When a (001)-oriented Co2Cu5 surface in C2/m, No. 12 (film thickness 7.6 Å) is calculated with HSE12s (remark: doubtful: it includes the strain energy of another functional's geometry), the surface energy is 1.50 J/m2.

When PrY3Cu8P8 in I4mm, No. 107 is calculated with PBEsol+SOC, the magnetic moment is 0.11 μB/atom.

When Cd25Fe2S27 in R3m, No. 160 (two widely spaced dopants) is calculated with DFT (r2SCAN) (remark: doubtful: the reference from which the result counts may be unsound), the interaction energy of the pair (negative for attraction) is -0.177 eV.

When a neutral P-on-Pd antisite (site 2 of 2) in CaPd2P2 in P2/m (30-atom cell) is calculated with r2SCAN+SOC, the density of states within about 0.4 eV of the Fermi level is 0.328 states/eV per atom.